DFT results

PET-OMat-S (machine-learned potential) gives Fe2Co3Pt3 [P-4m2] (+4.5% [001]/[100] shear strain) a strain energy Es of 11.76 meV/atom and a σ_shear of 6.529 GPa.
GGA-PBEsol predicts that ordered In0.5Ga0.5Se0.5Te0.5 [Ima2] (biaxially strained by +1% in the (001) plane) has a strain energy Es of 0.985 meV/atom and a mean in-plane stress (negative in compression) of 0.634 GPa.
LDA gives ordered AlAs0.5Sb0.5 [R3m] (biaxially strained by +2.4% in the (10-10) plane) a strain energy Es of 11.40 meV/atom and a mean in-plane stress (negative in compression) of 2.931 GPa.
GGA-PBEsol predicts that AuIn4 [Ccce] (biaxially strained by -1% in the (010) plane) (remark: doubtful) has a strain energy Es of 1.402 meV/atom.